{"formula": "tetragonal (P4mm) PbTiO₃(001) sandwiched between short-circuited Pt(001) electrodes", "case": "13 cation planes thick, ending in PbO, fcc Pt strained to fit the film, abrupt single-domain model", "xc": "LDA on r²SCAN+rVV10 geometries", "remark": "the same calculation in HSE06 missed its lab check", "φ_Bn at the interface where P points from the electrode into the film [eV]": 1.01, "φ_Bn at the interface where P points from the film into the electrode [eV]": 0.67, "hole injection barrier at the electrode from which the polarization points away [eV]": 0.62, "hole barrier Φ_h at the interface with positive bound polarization charge [eV]": 0.97}
{"formula": "SiH₂Cl₂(ads) → SiH₂Cl(ads) + Cl(ads) on Si-terminated TaSi₂(101̄2)", "xc": "optB88-vdW//rev-vdW-DF2", "remark": "the same calculation in rev-vdW-DF2 missed its lab check", "activation energy from the adsorbed reactant [eV]": 0.29, "E_TS relative to the gas-phase reactant [eV]": -0.44}